Calculated properties

Within HSE06+D3(BJ), Sc3VO4Cl4 (space group Fmm2) (remark: doubtful: it includes the strain energy of another functional's geometry) is found to have an energy of mixing from ScOCl and VOCl in the Pmmn structure of 8.204 meV/atom.